Y2PtZn (space group P4/mmm) was studied in WC, where its computed band gap equals 0.00 eV.
CrMo2Mn6Si3 (space group C2/m) was studied in rMS-RPBEl, where its computed band gap equals 0.00 eV.
Ag3ClI2 (space group Imm2) was studied in TASK, where its computed band gap equals 2.75 eV.
RbLiPbF6 (space group P312) (fixed RbLiGeF6 cell) was studied in r2SCANh, where its computed band gap equals 5.56 eV.
Within HSE06, Ta6FeBi2 (space group P-62m) (fixed Ta6FeSb2 cell) is found to have a computed band gap of 0.00 eV.
Within PBEsol, MgAuP (space group P63/mmc) (at 8 GPa) is found to have a computed band gap of 0.00 eV.
Ba2HgSbBi (space group Cmc21) (-1.5% biaxial strain in the (001) plane) was studied in HSE06, where its computed band gap equals 0.26 eV.
Within HSE06, KAuSe2 (space group P4/mbm) is found to have a computed band gap of 1.67 eV.
Sc4Ag2MgAl (space group R-3m) was studied in LDA (VWN), where its computed band gap equals 0.00 eV.
Within LDA, NaCrSe2 (space group P-3m1) (at 4.5 GPa) is found to have a computed band gap of 0.68 eV.
SrMg2As2O8 (space group R-3) was studied in revM06, where its computed band gap equals 7.66 eV.
CI3F3Si (space group C2/m) was studied in rVV10, where its computed band gap equals 2.37 eV.